tetragonal Au₄Y (I4/m)
functional: r2SCAN meta-GGA
interband ε2 (3 eV): 10
interband ε2 (5 eV): 7.3

δ-TiH₂
functional: r2SCAN meta-GGA
interband ε2 (0.5 eV): 41
interband ε2 (0.75 eV): 37
interband ε2 (1 eV): 35
interband ε2 (1.25 eV): 31
interband ε2 (1.5 eV): 24
interband ε2 (2 eV): 17

tetragonal ZnPdCa₂ (P4/mmm)
functional: r2SCAN meta-GGA
interband ε2 (0.5 eV): 15
interband ε2 (0.75 eV): 9.5
interband ε2 (1 eV): 16
interband ε2 (1.25 eV): 14
interband ε2 (1.5 eV): 14
interband ε2 (2 eV): 7.1

cubic PdRhZrSc (F-43m)
functional: r2SCAN meta-GGA
interband ε2 (3 eV): 8.0
interband ε2 (5 eV): 13

monoclinic Zr₈CN₂ (C2/m)
functional: r2SCAN meta-GGA
interband ε2 (0.5 eV): 72
interband ε2 (0.75 eV): 46
interband ε2 (1 eV): 33
interband ε2 (1.25 eV): 24
interband ε2 (1.5 eV): 21
interband ε2 (2 eV): 18

MgPd4Pt4 (I4/mmm)
functional: r2SCAN meta-GGA
interband ε2 (0.5 eV): 134
interband ε2 (0.75 eV): 82
interband ε2 (1 eV): 59
interband ε2 (1.25 eV): 39
interband ε2 (1.5 eV): 28
interband ε2 (2 eV): 16

PuRu3B2 (P6/mmm)
functional: r2SCAN meta-GGA
interband ε2 (0.5 eV): 75
interband ε2 (0.75 eV): 35
interband ε2 (1 eV): 40
interband ε2 (1.25 eV): 39
interband ε2 (1.5 eV): 28
interband ε2 (2 eV): 19

tetragonal InRuEr₂ (P4/mmm)
functional: r2SCAN meta-GGA
interband ε2 (0.5 eV): 25
interband ε2 (0.75 eV): 18
interband ε2 (1 eV): 18
interband ε2 (1.25 eV): 24
interband ε2 (1.5 eV): 26
interband ε2 (2 eV): 17

monoclinic RuNaO₂ (C2/m)
functional: r2SCAN meta-GGA
interband ε2 (3 eV): 4.0
interband ε2 (5 eV): 0.65

tetragonal Al₂In₂Sr (I4/mmm)
functional: r2SCAN meta-GGA
interband ε2 (0.5 eV): 33
interband ε2 (0.75 eV): 22
interband ε2 (1 eV): 18
interband ε2 (1.25 eV): 22
interband ε2 (1.5 eV): 31
interband ε2 (2 eV): 29

monoclinic Sc₆Ge₂SeS₃ (C2/m)
functional: r2SCAN meta-GGA
interband ε2 (0.5 eV): 16
interband ε2 (0.75 eV): 11
interband ε2 (1 eV): 8.7
interband ε2 (1.25 eV): 9.8
interband ε2 (1.5 eV): 10
interband ε2 (2 eV): 12

MgHfIrZn (F-43m)
functional: r2SCAN meta-GGA
interband ε2 (0.5 eV): 29
interband ε2 (0.75 eV): 18
interband ε2 (1 eV): 29
interband ε2 (1.25 eV): 21
interband ε2 (1.5 eV): 20
interband ε2 (2 eV): 8.7

orthorhombic ordered Ba₀.₅Ca₀.₅Zn₂ (Immm)
functional: r2SCAN meta-GGA
interband ε2 (0.5 eV): 91
interband ε2 (0.75 eV): 40
interband ε2 (1 eV): 31
interband ε2 (1.25 eV): 30
interband ε2 (1.5 eV): 20
interband ε2 (2 eV): 7.9

SrNi4Sn6 (I-42m)
functional: r2SCAN meta-GGA
interband ε2 (0.5 eV): 103
interband ε2 (0.75 eV): 42
interband ε2 (1 eV): 23
interband ε2 (1.25 eV): 18
interband ε2 (1.5 eV): 19
interband ε2 (2 eV): 23

orthorhombic ZnIrHf (Cmcm)
functional: r2SCAN meta-GGA
interband ε2 (0.5 eV): 21
interband ε2 (0.75 eV): 25
interband ε2 (1 eV): 23
interband ε2 (1.25 eV): 18
interband ε2 (1.5 eV): 16
interband ε2 (2 eV): 12

La2RuAl (P63cm)
functional: r2SCAN meta-GGA
interband ε2 (0.5 eV): 55
interband ε2 (0.75 eV): 47
interband ε2 (1 eV): 34
interband ε2 (1.25 eV): 26
interband ε2 (1.5 eV): 23
interband ε2 (2 eV): 22

tetragonal SnZnAg₄ (P4/mmm)
functional: r2SCAN meta-GGA
interband ε2 (3 eV): 4.4
interband ε2 (5 eV): 4.5

orthorhombic Sn₆IrY₂ (Cmmm)
functional: r2SCAN meta-GGA
interband ε2 (0.5 eV): 76
interband ε2 (0.75 eV): 48
interband ε2 (1 eV): 25
interband ε2 (1.25 eV): 20
interband ε2 (1.5 eV): 19
interband ε2 (2 eV): 18

La12ScAl3 (P4/mmm)
functional: r2SCAN meta-GGA
interband ε2 (3 eV): 8.6
interband ε2 (5 eV): 5.8

orthorhombic Au₂PtSc₅ (Pbam)
functional: r2SCAN meta-GGA
interband ε2 (0.5 eV): 54
interband ε2 (0.75 eV): 43
interband ε2 (1 eV): 31
interband ε2 (1.25 eV): 26
interband ε2 (1.5 eV): 24
interband ε2 (2 eV): 15

trigonal Pd₂IrSb₆ (P-31m)
functional: r2SCAN meta-GGA
interband ε2 (3 eV): 18
interband ε2 (5 eV): 6.6

tetragonal InZnHf₂ (P4/mmm)
functional: r2SCAN meta-GGA
interband ε2 (3 eV): 13
interband ε2 (5 eV): 9.3

CaIrSi2 (Cmcm)
functional: r2SCAN meta-GGA
interband ε2 (0.5 eV): 31
interband ε2 (0.75 eV): 27
interband ε2 (1 eV): 19
interband ε2 (1.25 eV): 19
interband ε2 (1.5 eV): 17
interband ε2 (2 eV): 13

tetragonal Rh₄CaSi₂ (P4₂/mnm)
functional: r2SCAN meta-GGA
interband ε2 (0.5 eV): 63
interband ε2 (0.75 eV): 41
interband ε2 (1 eV): 39
interband ε2 (1.25 eV): 28
interband ε2 (1.5 eV): 26
interband ε2 (2 eV): 24

Sc6Ru5Zn (Immm)
functional: r2SCAN meta-GGA
interband ε2 (0.5 eV): 66
interband ε2 (0.75 eV): 48
interband ε2 (1 eV): 35
interband ε2 (1.25 eV): 22
interband ε2 (1.5 eV): 15
interband ε2 (2 eV): 14

orthorhombic InMgCa (Pnma)
functional: r2SCAN meta-GGA
interband ε2 (0.5 eV): 56
interband ε2 (0.75 eV): 39
interband ε2 (1 eV): 24
interband ε2 (1.25 eV): 23
interband ε2 (1.5 eV): 25
interband ε2 (2 eV): 20

trigonal Zn₂EuAs₂ (P-3m1)
functional: r2SCAN meta-GGA
interband ε2 (3 eV): 11
interband ε2 (5 eV): 12

tetragonal AuAg₂Pd (P4/mmm)
functional: r2SCAN meta-GGA
interband ε2 (0.5 eV): 16
interband ε2 (0.75 eV): 16
interband ε2 (1 eV): 15
interband ε2 (1.25 eV): 11
interband ε2 (1.5 eV): 17
interband ε2 (2 eV): 12

cubic MgY₃C (Pm-3m)
functional: r2SCAN meta-GGA
interband ε2 (0.5 eV): 29
interband ε2 (0.75 eV): 18
interband ε2 (1 eV): 14
interband ε2 (1.25 eV): 12
interband ε2 (1.5 eV): 12
interband ε2 (2 eV): 14

Mg9In2Bi (P4/mmm)
functional: r2SCAN meta-GGA
interband ε2 (3 eV): 8.3
interband ε2 (5 eV): 1.7

orthorhombic Sn₃RhNb₁₂ (Pmmm)
functional: r2SCAN meta-GGA
interband ε2 (3 eV): 17
interband ε2 (5 eV): 10

tetragonal In₂RhMg₂ (I4₁/amd)
functional: r2SCAN meta-GGA
interband ε2 (3 eV): 10
interband ε2 (5 eV): 4.6